Simulation summary

r2SCAN predicts that interstitial H in TiCr2B4 (Immm, no. 71) (remark: in a cell of 28 atoms) has a binding energy of an extra hydrogen atom to the host lattice of -0.77 eV and a lattice volume expansion due to a single hydrogen interstitial of 3.2 Å3.
PBEsol predicts that MgZr6N8 (Fm-3m, no. 225) has a mass per unit volume of 6.28 g/cm³, an energy above the convex hull of competing phases of 71 meV/atom and an electronic DOS g(E_F) of 0.14 per eV per atom.
r2SCAN predicts that the (0001) facet of HfTaN3 (R3c, no. 161) (remark: may be polar) has a surface energy γ of 2.16 J m-2.
r²SCAN+rVV10 predicts that Rb2Li2HfTe4 (C222, no. 21) has a mass per unit volume of 4.61 g/cm³, an energy above the convex hull of competing phases of 2 meV/atom and a cohesion energy of 3.58 eV per atom.
HSE06 predicts that Y2BiSbO7 (C2221, no. 20) has a calculated band gap E_g of 3.87 eV.
HSE06 gives Lu2HfS5 (C2/m, no. 12) a calculated band gap E_g of 2.58 eV.
r2SCAN gives Sc3RhO6 (R-3) a ΔH_f of -3.11 eV per atom.
r2SCAN gives Ba4SiSb4 (P42/nmc, no. 137) a mass per unit volume of 4.94 g/cm³, an energy above the convex hull of competing phases of 38 meV/atom and a cohesion energy of 3.61 eV per atom.
the study of doping limits (r²SCAN, against HSE06's band edges) gives Zn6PtO8 (C2/m, no. 12) an n-type pinning energy below the CBM of 0.31 eV, a p-type doping limit above the VBM of 0.47 eV and a lower of the n-type and p-type doping limits of 0.31 eV.
r2SCAN predicts that the (111) facet of Cd30SnSe21S11 (Cm, no. 8) (remark: may be polar) has a surface energy γ of 0.40 J m-2.
r²SCAN+rVV10 gives the (110) facet of CNS2F5 (P-1, no. 2) a surface energy γ of 0.13 J m-2.
r²SCAN+rVV10 gives RbSn2As2 (C2/m, no. 12) (remark: with most of the surface rearranged) an equilibrium crystal shape (ECS) elongation of 1.08, a flatness of the minimum-surface-energy crystal shape of 1.01, an area fraction of the dominant facet family in the Wulff shape of 23 %, a Wulff-averaged surface energy of 0.52 J m-2, a formation energy of a 5 nm nanoparticle of -0.229 eV per atom and a degree of sphericity of the equilibrium crystal habit of 0.94.